First-principles data

compound; space group; functional; CIE 1976 lightness; CIELAB a*; b*; C*_ab
ScCoGa5; P4/mmm; r2SCAN; 78; -1; -5; 5